DFT results

wurtzite GaN, Si(N), charge state -1 by DFT-r2SCAN => silicon–gallium distance for the 4 closest gallium neighbors 2.19 angstrom, k_stretch(Si–Ga) for the 4 nearest Ga atoms 14.6 eV/Å²
bare amorphous InGaZnO4, C atom (in CH3Al; bonded to 3 H and Al) of the adsorbed product of the step AlMe2* → AlMe* + Me* (earlier: AlMe3 monomer dissociates at its bond to Me), coverage 0.86 per nm² by r2SCAN ΔSCF on r2SCAN+rVV10 geometries (remark: not checked against measurements; one small patch, and a learned potential made the glass; the product may have lower forms) => C 1s XPS chemical shift vs. gas-phase Al(CH3)3 (its C bonded to 3 H and Al) 0.04 eV, initial-state contribution to the C 1s core-level shift relative to C bonded to 3 H and Al in gas-phase AlMe3 1.15 eV, final-state (screening) part of the C 1s shift (relative to C bonded to 3 H and Al in gaseous AlMe3) -1.11 eV
Ru(10-15): cyclo[C(CHCH2)CH(O)CHCHCHCH]* → cyclo[C(CHCH)CH(O)CHCHCHCH]* + H* by harmonic transition-state theory on optB88-vdW//rev-vdW-DF2 (remark: the same calculation in rev-vdW-DF2 missed its lab check on barriers) => log10 of the forward rate constant in s⁻¹ at 200 °C 5.0, log10 of the forward rate constant in s⁻¹ at 300 °C 6.3, log10 of the forward rate constant in s⁻¹ at 400 °C 7.3, log10(k_rev/s⁻¹) at 300 °C, per site at unit coverages 5.9
In-Ga-Zn oxide (amorphous, 5:1:6 metal atomic ratio), In atom (neighbours O at 2.04, 2.05, 2.07 and 2.17 Å; nearest metal Zn at 2.92 Å; 2.27 Å from the defect) at an O vacancy (charge +1; the missing O was bonded to 1 In and 2 Zn; nearest metals Zn at 1.9 Å, Zn at 1.9 Å, In at 2.3 Å, Zn at 2.8 Å and Zn at 3.1 Å) by DFT-r2SCAN (remark: not checked against measurements; a learned potential made the glass; it may ionize in a larger cell; this method's Ga and In couplings were 30 to 70% too small in two measured radicals; the isotropic part lacks core polarization; this form is never the stable one in HSE06) => isotropic hyperfine constant A_iso of ¹¹⁵In 208 MHz, principal hyperfine parameter A_ii of ¹¹⁵In (smallest in magnitude) 196 MHz, A_mid(¹¹⁵In) (hyperfine principal value of intermediate magnitude) 198 MHz, A_max(¹¹⁵In) (hyperfine principal value of largest magnitude) 230 MHz
aluminum- and germanium-doped Pca2_1 Hf0.5Zr0.5O2 with the two dopants on 6.25% and 3.12% of the cation sites respectively and 1.56% of the O sites vacant for charge compensation, zero external stress, one Zr15Hf14Al2GeO63 SQS supercell, one domain, index 1 for the long axis and 3 for the polar axis, pointing along P relative to fluorite by DFT (LDA) (remark: not checked against measurements) => piezoelectric strain coefficient d33,f of a laterally clamped film, along c -3.44 pm/V
free pair of neutral nitrogen and magnesium atoms, lowest-energy spin-unrestricted solution found by scalar-relativistic PBE0 (remark: unlike r2SCAN's) => number of spin-up minus spin-down electrons with the atoms 1.8 Å apart 3
H-stacked WS2-on-MoS2 bilayer in metal-over-metal (AbA CbC) registry, registry given bottom first, anions in caps, strained to a shared lattice constant a, symmetric dual-gate FET doping, electronic T = 300 K, frozen ions by rev-vdW-DF2 (remark: not checked against measurements) => fraction of the doped electrons in layer 1 from the bottom at n = 0.3×10¹³ cm⁻² 0.97, fraction of the doped electrons in layer 2 from the bottom at n = 0.3×10¹³ cm⁻² 0.03, fraction of the doped electrons in layer 1 from the bottom at n = 1×10¹³ cm⁻² 0.93, fraction of the doped electrons in layer 2 from the bottom at n = 1×10¹³ cm⁻² 0.07, fraction of the doped electrons in layer 1 from the bottom at n = 3×10¹³ cm⁻² 0.80, fraction of the doped electrons in layer 2 from the bottom at n = 3×10¹³ cm⁻² 0.20
SiF4 adsorbed on bare CoSi2(111), ending in a Si-Co-Si trilayer, coverage 0.91 per nm², intact by r2SCAN+rVV10 in VASP (remark: not checked against measurements; at best metastable, as a reacted form is lower in r2SCAN+rVV10) => E_slab+ads − E_slab − E_ads,free -0.26 eV
(100) face of bare copper, ordered monolayer of the amine C18H39N (R-NH2 → RNH2*, R = octadecyl), areal density 5.26 nm⁻², 2-molecule supercell by rev-vdW-DF2 (remark: not checked against measurements) => substrate workfunction (WF) before SAM deposition 4.82 eV
N on O's site in amorphous In-Ga-Zn oxide (In:Ga:Zn = 3:1:2), at an O site originally bonded to Ga at 1.80 Å, In at 2.07 Å, In at 2.24 Å, Fermi level at the conduction band minimum, against ½N2 and ½O2 by DD-PBE0 (remark: a learned potential made the glass; not checked against measurements, and a related check on crystals missed; a single hole may be bound too weakly; one site in one model) => energy of formation for charge state 0 4.62 eV
H-terminated Ge(110), reaction SiHCl3(g) + H* → SiHCl2* + HCl(g) (exchange with a surface group; the two bonds swap partners) at a surface Ge atom, 1.36 nm² simulation cell by rev-vdW-DF2//r2SCAN+rVV10 (remark: not checked against measurements) => binding energy before reaction (negative if bound) -0.26 eV, net reaction energy including product desorption, from separated reactants to separated products 0.55 eV, reaction energy from separated reactants to adsorbed products, before desorption 0.34 eV, energy cost of desorbing the gaseous product from the surface 0.21 eV
4H-SiC (space group P63mc), P on Si's site next to interstitial H, on the quasi-cubic site of Si, net spin 0 μB at charge +2 and 1 μB at charge +1, in a metastable form at charge +1 by DFT-HSE06 (remark: one charge is never the lowest (negative U); it has rearranged away from the named sites; the pair isn't bound at some charges) => trap level E_t − E_v (+1/+2) 2.25 eV, trap depth E_c − E_t (+1/+2) 0.89 eV
the gas-phase dissociation ReO(NMe2) → ReO + NMe2 by r2SCAN-D4//ωB97X-D3(BJ) (remark: not checked against measurements; a ground state's spin is unsure; lacks the spin-orbit correction) => D_0 4.02 eV
wurtzite-type GaN with scandium substituted on 8.33% of the cation sites, (0001) thin film, in-plane biaxial strain -2%, one Ga44Sc4N48 quasirandom supercell, homogeneous ferroelectric switching along the path through the planar h-BN-like configuration by DFT-r2SCAN (remark: not checked against measurements) => activation barrier for ferroelectric switching 603.8 meV per formula unit, energy of the switched state referenced to the as-built state, dopants staying on the same sites 0.0 meV per formula unit
alpha-Al2O3 (space group R-3c), Pd on Al's site, net spin 2 μB at charge -1 and 1 μB at charge -2 by HISS (remark: such values missed their lab check) => vertical luminescence energy for conduction-band electron capture, initial defect charge -1 1.50 eV, vertical absorption energy for exciting an electron from the defect at charge -2 to the conduction band 4.70 eV, vertical emission energy for radiative capture of a hole by the defect in charge state -2 4.74 eV, E_opt (vertical), hole photoionization to the valence band from charge -1 7.94 eV
heavily antimony-doped 3C-SiC (F-43m, doping concentration 1.8×10²¹ cm⁻³, 3.7% C-site substitution), without spin-orbit coupling, periodic arrangement of neutral dopant atoms, undoped bulk r2SCAN cell dimensions by DFT-r2SCAN (remark: the same calculation in HSE06 missed its lab check) => calculated shift in band-gap energy when the undoped host is given as many electrons, balanced by a uniform positive background charge -0.016 eV, electron effective mass from the plasma frequency (undoped host in jellium, same n) 0.380 m0, unscreened plasma frequency of the undoped host with the same number of electrons in a jellium background 2.55 eV
In-Ga-Zn oxide (amorphous, 2:1:1 metal atomic ratio), O atom (bonded to 1 In, 1 Ga and 1 Zn at 1.83 to 2.09 Å), non-defective cell, melt-quench realization 1 by DFT-r2SCAN (remark: such values missed their lab check; a learned potential made the glass) => C_Q(¹⁷O) 5.18 MHz, quadrupolar asymmetry parameter η_Q 0.83
a parallel bilayer of MoS2 sliding from AbA BcB to AbA CaC stacking, under a vertical pressure of 8 GPa, sites lettered from the bottom, anions in capitals by optB86b-vdW (remark: the same calculation in r2SCAN+rVV10 missed its lab check; sensitive to the choice of valence shells) => width of a shear stacking boundary according to the Frenkel-Kontorova model 2.00 nm
gas-phase dissociative ionization e⁻ + Si(NMe2)3(NEtMe) → Si(NMe2)3⁺ + NEtMe + 2 e⁻ by r2SCAN-D4//ωB97X-D3(BJ) (remark: not checked against measurements) => thermochemical threshold at 0 K 8.81 eV
Mo(CO)3(ads) → Mo(CO)2(ads) + CO(ads) on Mo(321) by optB88-vdW//rev-vdW-DF2 (remark: the same calculation in rev-vdW-DF2 missed its lab check) => activation energy from the adsorbed reactant 0.40 eV
B-Ta2O5, As(O), 8f site, 2-fold Ta coordination, ⟨d⟩ = 1.92 Å by DD-RSH-CAM => As–O nearest-neighbour bond length for charge +5 1.68 angstrom, displacement of As from the lattice site in charge state +5 1.42 angstrom, As–O nearest-neighbour bond length for charge +3 1.76 angstrom, displacement of As from the lattice site in charge state +3 1.25 angstrom, As–Ta nearest-neighbour bond length for charge -1 2.33 angstrom, displacement of As from the lattice site in charge state -1 0.94 angstrom
amorphous In-Ga-Zn oxide (In:Ga:Zn = 1:4:1), Ga atom (bonded to 4 O; 3.04 Å from the defect) at interstitial H (charge +1; as a hydroxyl; nearest metals In at 2.5 Å, In at 2.7 Å, Ga at 3.0 Å, In at 3.2 Å and In at 3.3 Å) by HSE06 on r2SCAN geometries (remark: such values missed their lab check; a learned potential made the glass) => ⁷¹Ga NMR quadrupolar coupling parameter C_Q -17.4 MHz
fcc Rh(111)/hcp Ru(0001)/fcc Rh(111) heterostructure with an Ru thickness of 4 atomic planes, listed from the bottom up, strained by up to 0.4%, close-packed rows parallel, the two leads twinned by DFT-r2SCAN (remark: an idealized interface) => bottom Rh net Bader charge per unit interface area -1.3 e/nm², σ_Bader(Ru) 2.5 e/nm², net Bader charge per unit area of the upper Rh -1.2 e/nm²
H2S* on rutile GeO2(110) fluorinated with 5.6 on-top and 5.6 bridging F per nm², non-dissociative adsorption, θ = 0.93 nm⁻² by r2SCAN+rVV10 => distortion energy of the surface on adsorption 0.01 eV, E(adsorbate in adsorbed geometry) − E(relaxed free adsorbate) 0.00 eV, interaction energy of the strained adsorbate and surface in the distortion/interaction analysis -0.32 eV, nonlocal dispersion component of E_ads -0.13 eV, ΔE_ZPE on adsorption 0.04 eV, highest harmonic vibrational frequency of the adsorbate 2701 1/cm